First-principles data

* Na2FeAlO4 (Pc): r2SCAN+U formation energy from the elements -2.31 eV per atom
* PbHg3CdZn4Sn3O16 (P2): r2SCAN meta-GGA formation energy from the elements -1.25 eV per atom
* Zr3P (Pnma): GGA-PBEsol formation energy from the elements -0.92 eV per atom
* CaCu2O4 (I4_1/a): r2SCAN+U formation energy from the elements -1.48 eV per atom
* TiTa8V (R-3m): r2SCAN meta-GGA formation energy from the elements 0.04 eV per atom
* LaSc26Bi13 (P4mm): r2SCAN+rVV10 formation energy from the elements -0.66 eV per atom
* Ta4CN (P2_1/c): r2SCAN+rVV10 formation energy from the elements -0.88 eV per atom
* Sc5Si3C (P6_3/mcm): r2SCAN+rVV10 formation energy from the elements -0.79 eV per atom
* CsK2LuNb2O8 (P-3): r2SCAN meta-GGA formation energy from the elements -2.85 eV per atom
* Ti4Ni2O (R3m): r2SCAN meta-GGA formation energy from the elements -1.10 eV per atom
* Ta12Ni11B10 (P-6m2): r2SCAN meta-GGA formation energy from the elements -0.36 eV per atom
* Ta4Ni2O (Fd-3m): r2SCAN meta-GGA formation energy from the elements -0.76 eV per atom
* Sc2InSbTe2 (P-4m2): GGA-PBEsol formation energy from the elements -0.85 eV per atom
* Zr3Te (Amm2): GGA-PBEsol formation energy from the elements -0.37 eV per atom
* Nb2Be (I4/mcm): r2SCAN meta-GGA formation energy from the elements -0.11 eV per atom
* ZnGa2GeP4 (I-42m): r2SCAN meta-GGA formation energy from the elements -0.41 eV per atom
* Hf5ZnB8 (Pmmm): r2SCAN meta-GGA formation energy from the elements -0.95 eV per atom
* TeO3 (Fd-3m): r2SCAN+rVV10 formation energy from the elements -0.95 eV per atom; vs experimental value: TeO3 (R-3c): formation enthalpy = -83.6 kcal/mol
* KLaO2 (P6_3/mmc): r2SCAN meta-GGA formation energy from the elements -2.86 eV per atom
* YCoSi (Pnma): r2SCAN meta-GGA formation energy from the elements -0.66 eV per atom
* Tl2Ge2O7 (P41212): r2SCAN meta-GGA formation energy from the elements -1.30 eV per atom
* Ca2Bi2O7 (P3121): r2SCAN meta-GGA formation energy from the elements -1.86 eV per atom
* Ti3InB4 (P-6m2): r2SCAN meta-GGA formation energy from the elements -0.91 eV per atom
* Mn4Fe10AlB4 (P-4m2): r2SCAN meta-GGA formation energy from the elements -0.20 eV per atom